DFT results

ωB97M-V/SMD//B3LYP-D4 with no outer waters gives aqueous [TiF2(OH)(H2O)3] (octahedral, doublet) a titanium–fluorine Wiberg bond order (WBO) of 0.61, a Ti–OH Wiberg bond index of 0.69, a minimum titanium–water Wiberg bond index of 0.20 and a greatest Ti–O<sub>w</sub> Wiberg index among the water ligands of 0.32.